Simulation summary

1. Ag5Zr (P4/mmm), Ag-site Cd (site 3 of 3), 1 in every 20 substituted: DFT (LDA) (remark: doubtful: it includes the strain energy of another functional's geometry) substitution energy E_sub -0.16 eV
2. Al2Mo5Ru (P-4m2), neutral Al-on-Mo antisite (site 1 of 2), 32-atom supercell: DFT-HSE06 density of states within about 0.4 eV of the Fermi energy 0.399 states/eV per atom
3. Ni2Sn3 (P6_3/mmc): PET-OMat-S (machine-learned potential) enthalpy of formation -0.20 eV atom⁻¹
4. Mn2Co (I41/amd), (001) surface, 15.6 Å film: DFT-PBEsol (remark: not the ground state; doubtful) density of states within about 0.2 eV of the Fermi energy 0.997 states/eV per atom, spin polarisation near the Fermi level 2.50 %, largest atomic spin magnetic moment 3.185 μ_B
5. Ga2N4ScY (P2/m), neutral F at an interstitial site, relative to the pure elements, supercell of 32 atoms: SevenNet-l3i5+D3(BJ) (machine-learned potential) defect formation enthalpy ΔHf -1.38 eV
6. Ag7In6 (R-3m), neutral Ag vacancy (6-fold site), 26-atom cell: DFT-r2SCAN (remark: doubtful) density of states within about 0.4 eV of the Fermi energy 0.357 states/eV per atom
7. ScTi3, (001) slab, approximately 9 Å in thickness, {0001}-oriented in the parent hexagonal frame, yttrium in place of the outermost scandium: DFT-r2SCAN density of states within about 0.2 eV of the Fermi energy 1.244 states/eV per atom
8. Sr2PtZn (P21/m): r2SCAN+SOC mean atomic volume 28.5 Å³/atom
9. CaIn2S4 (I422): PET-MAD-S 1.6+D3(BJ) (machine-learned potential) Hill-averaged shear modulus GH 16.32 GPa, polycrystalline Young's modulus (Hill) 42.97 GPa, c11 49.82 GPa, c12 34.04 GPa, c13 18.17 GPa, c33 124.5 GPa
10. IrPS3Se (C2/m), 2D form, 2L: r2SCAN+D3(BJ) ionization potential (IP) 5.89 eV
11. 2H-YCuO2 (P63/mmc), Sb substituting for Y, 1 in 8: DFT (LDA) calculated largest energy gap near the Fermi level 2.275 eV, calculated HOMO-LUMO gap 2.275 eV; vs experimental value: undoped YCuO2 (phase not stated): optical gap 3.5 eV
12. Ca4Co3Mg2Rh (C2): HISS density of states within about 0.4 eV of the Fermi energy 0.404 states/eV per atom, spin polarisation near the Fermi level -7.88 %, largest atomic spin magnetic moment 2.009 μ_B
13. GeSi2Zr3 (C2/c): DFT-PBEsol mean atomic volume 17.6 Å³/atom
14. Pd4Cu (I4/mmm), Zn substituting for Cu, 1 in 5: DFT-HSE06 substitution energy E_sub -1.43 eV
15. Ag2AlY (110) (Fm-3m), t_film = 7.1 Å: r2SCAN+rVV10 (remark: doubtful: it includes the strain energy of another functional's geometry) surface energy σ 1.35 J m⁻²
16. Ga5Al3N8 (R3m), Eu substituting for Al (site 2 of 3), 16.7% Eu: DFT-PBEsol net spin magnetic moment per cell 6.001 μ_B, largest atomic spin magnetic moment 6.077 μ_B